crystal	case	method	remark	result
amorphous In-Ga oxide (In:Ga = 1:5)	O atom (of a hydroxyl; neighbours Ga at 1.89 Å (which has 4 O), Ga at 2.03 Å (6 O); H at 0.974 Å; 0.97 Å from the defect) at interstitial H (charge +1; as a hydroxyl; nearest metals Ga at 2.3 Å, Ga at 2.5 Å, Ga at 2.5 Å, Ga at 2.7 Å and Ga at 3.2 Å)	HSE06 on r²SCAN geometries	such values missed their lab check; a learned potential made the glass; the sign means little, as η is near 1	oxygen-17 quadrupolar coupling C_Q 7.05 MHz; quadrupolar asymmetry parameter η$_{Q}$ 0.78
non-crystalline Ga-Zn oxide of metal composition Ga:Zn = 5:1	O atom (bonded to 3 Ga; 2.72 Å from the defect) at interstitial H (charge +1; as a hydroxyl; nearest metals Ga at 2.4 Å, Ga at 2.5 Å, Ga at 2.9 Å, Ga at 3.1 Å and Zn at 3.3 Å)	DFT-r2SCAN	such values missed their lab check; a learned potential made the glass	oxygen-17 quadrupolar coupling C_Q 5.77 MHz; quadrupolar asymmetry parameter η$_{Q}$ 0.27
non-crystalline Ga$_{2}$O$_{3}$	O atom (bonded to 3 Ga; 3.81 Å from the defect) at an O vacancy (charge +2; the missing O was bonded to 4 Ga; nearest metals Ga at 2.1 Å, Ga at 2.1 Å, Ga at 2.3 Å, Ga at 2.4 Å and Ga at 3.1 Å)	LAK on r²SCAN geometries	such values missed their lab check; a learned potential made the glass	oxygen-17 quadrupolar coupling C_Q 4.58 MHz
a-In–Ga–Zn–O with cation ratio In:Ga:Zn = 10:1:1	O atom (bonded to 2 In and 1 Ga; 2.91 Å from the defect) at an O vacancy holding one H (charge -1; as H on metal; the missing O was bonded to 3 In; nearest metals In at 1.8 Å, In at 2.2 Å, In at 2.2 Å, In at 2.9 Å and In at 3.6 Å)	DFT-r2SCAN	such values missed their lab check; a learned potential made the glass; it may ionize in a larger cell; metals trap two of the electrons, and in HSE06 such forms are almost never as stable as charge +1	oxygen-17 quadrupolar coupling C_Q 4.18 MHz; quadrupolar asymmetry parameter η$_{Q}$ 0.28